First-principles data

Task: estimate the GGA-PBEsol result for polar orthorhombic (Pca21) Hf0.5Zr0.5O2 with Ca on 3.12% of the cation sites and compensating vacancies on 1.56% of the O sites (coherent with the (111) plane of the polar phase at 0% biaxial strain, in its own most stable orientation, one SQS supercell (Zr16Hf15CaO63)) (remark: not checked against measurements).
Answer: min(apc, bpc, cpc) 5.044 Å, intermediate pseudo-cubic cell parameter 5.076 Å and longest pseudocubic lattice constant 5.243 Å